{"compound": "lanthanum nickel sulfide (La2NiS4)", "space_group": "I4/mmm", "system": "(1 0 0) surface plane, 11.7 Å slab", "method": "PW91", "magnetic moment [Bohr magnetons per atom]": 0.11}